Simulation summary

Ga1 Ir2 Y2 [Immm]
functional: r²SCAN
calculated band-gap energy: 0.00 eV

TaBO4 [I41/amd], start: HSE06
functional: GW (G0W0 from HSE06)
calculated band-gap energy: 6.04 eV

O1 S15 Zn16 [I-43m]
functional: HSE
calculated band-gap energy: 2.98 eV

As26 Ga27 S1 [F-43m]
functional: r²SCANh
calculated band-gap energy: 0.00 eV